First-principles data

monoclinic Zr5Al15La3O37 (Cc) / PBEsol (remark: doubtful: the cell isn't fully relaxed) / formation energy -3.11 eV/atom
tetragonal MoW6Ta (P4/mmm) / PBEsol / formation energy -0.06 eV/atom
tetragonal Ni4MnY2P3 (P-4m2) / PBEsol / formation energy -0.94 eV/atom
tetragonal Ni9Fe2Si (P4/mmm) / PBEsol / formation energy -0.22 eV/atom
rhombohedral TaAl2NaO6 (R-3) / BEEF-vdW / formation energy -2.73 eV/atom
trigonal PtHfS3Te (P3m1) / BEEF-vdW / formation energy -0.95 eV/atom
RbAlPH (P63mc) / HSE06 / formation energy -0.54 eV/atom
monoclinic NiZr2GeSi (C2/m) / SevenNet-l3i5 (machine-learned potential) / formation energy -0.91 eV/atom
tetragonal Ga4MoVZr (I-4m2) / LDA+SOC / formation energy -0.42 eV/atom
tetragonal GaCoGe (P4/nmm) / LDA (remark: doubtful) / formation energy -0.29 eV/atom
tetragonal Al2Ag5Y (I4/mmm) / r2SCAN / formation energy -0.10 eV/atom
rhombohedral CuYO3 (R-3c) / SevenNet-l3i5 (machine-learned potential) / formation energy -1.96 eV/atom